First-principles data

* Au (space group Fm-3m, cubic), Pd substituting for Au at an intrinsic stacking fault (ISF) on (111): r2SCAN (VASP) Bader charge of Pd at the site nearest the fault plane 0.1 e, distance from Pd on the site closest to the fault plane to its nearest Au neighbor 2.897 Å, off-center displacement of Pd at the site closest to the fault plane 0.01 Å, net atomic charge of Pd from Bader analysis, far from the fault 0.1 e, minimum Pd–Au distance far from the fault plane 2.895 Å, Pd off-site displacement (far from the fault plane) 0.00 Å
* single Pd atom on defective monolayer h-BN (free-standing, single N vacancy), adsorption site on approach from below: r2SCAN+rVV10 Bader charge of Pd -0.81 e, Pd magnetic moment (Hirshfeld) 0.54 μ_B, total magnetisation 1 μ_B, nearest-neighbour Pd–B distance 2.01 Å
* one Pd atom on free-standing graphene with a divacancy rebuilt as three pentagons and three heptagons, where it lands: r2SCAN+rVV10 Bader charge of Pd 0.26 e, nearest-neighbour Pd–C distance 2.06 Å
* Pd (single atom) / free-standing pristine 1L 1T-HfS2, adatom at its binding site: r2SCAN+rVV10 Bader charge of Pd 0.03 e, Pd magnetic moment (Hirshfeld) 0.00 μ_B, total magnetisation 0 μ_B, nearest-neighbour Pd–S distance 2.35 Å, nearest-neighbour Pd–Hf distance 2.91 Å
* Al (space group Fm-3m, cubic), (111) cleavage with Pd replacing Al atoms at the fracture plane, Pd at the cleaved surface after relaxation, Pd areal density 3.63 nm⁻², i.e. 1 per 4 in-plane primitive cells, uncharged cell, interlayer spacing 2.30 Å at the cut: r²SCAN Bader charge on Pd -1.77 e, shortest Pd-Al interatomic distance 2.625 Å, Pd height above the topmost host atom -0.24 Å
* single palladium atom on free-standing monolayer 1H-MoS2 with O in place of both S atoms of one column, adatom at its binding site: r2SCAN+rVV10 Bader charge of Pd 0.25 e, Pd magnetic moment (Hirshfeld) 0.00 μ_B, total magnetisation 0 μ_B, nearest-neighbour Pd–S distance 2.26 Å, nearest-neighbour Pd–Mo distance 2.84 Å
* an extra Pd atom in amorphous TaN, relaxed from the largest voids, mean over sites: r²SCAN (remark: a learned potential made the glass) Pd Bader charge at the local minimum -0.57 e, atoms-in-molecules (AIM) volume of Pd at its stable site 18.6 Å3, magnetic moment of Pd at rest 0.0 μ_B, equilibrium distance between Pd and the closest atom 2.35 Å
* one Pd atom adsorbed on 4% biaxially tensile-strained free-standing pristine monolayer 1H-WSe2, adatom at its binding site: r2SCAN+rVV10 Bader charge of Pd 0.04 e, Pd magnetic moment (Hirshfeld) 0.00 μ_B, total magnetisation 0 μ_B, nearest-neighbour Pd–Se distance 2.44 Å, nearest-neighbour Pd–W distance 2.78 Å
* Pd adatom on a free-standing 1H-TaS2 monolayer containing a single top-layer S vacancy, adsorption site on approach from below: rev-vdW-DF2 Bader charge of Pd -0.14 e, Pd magnetic moment (Hirshfeld) 0.00 μ_B, total magnetisation 0 μ_B, nearest-neighbour Pd–S distance 2.45 Å, nearest-neighbour Pd–Ta distance 2.71 Å
* one palladium atom on free-standing monolayer 1H-MoSe2 with one molybdenum vacancy, adatom at its binding site: r2SCAN+rVV10 Bader charge of Pd 0.15 e, Pd magnetic moment (Hirshfeld) 0.00 μ_B, total magnetisation 0 μ_B, nearest-neighbour Pd–Se distance 2.43 Å, nearest-neighbour Pd–Mo distance 2.90 Å
* Al3Sc (space group Pm-3m, cubic), Pd replacing Al at the coherent twin interface with (111) twin plane, mirror twin: r2SCAN (VASP) Bader charge of Pd at the site nearest the fault plane -2.0 e, distance from Pd on the site closest to the fault plane to its nearest Al neighbor 2.693 Å, off-center displacement of Pd at the site closest to the fault plane 0.05 Å, net atomic charge of Pd from Bader analysis, far from the fault -1.9 e, minimum Pd–Al distance far from the fault plane 2.801 Å, Pd off-site displacement (far from the fault plane) 0.01 Å
* Cu (space group Fm-3m), Pd on Cu's site at the top of the slip by 1/2[1-10] on (110): r²SCAN Bader charge of Pd at the site nearest the fault plane -0.38 e, nearest-neighbour distance of Pd at the site closest to the fault plane 2.41 Å, net atomic charge of Pd from Bader analysis, far from the fault -0.42 e, nearest-neighbor distance of Pd far from the fault 2.57 Å, V_rel (far from the fault) 4.0 Å3